First-principles data

| Compound | Functional | Remark | Segregation energy from the same defect in bulk RuAl (negative if bound) [eV] |
|---|---|---|---|
| diffusion of the interstitial N along the Σ9 (221)[1-10] symmetric tilt grain boundary in CsCl-type RuAl | DFT-PBEsol | not checked against measurements | -0.68 |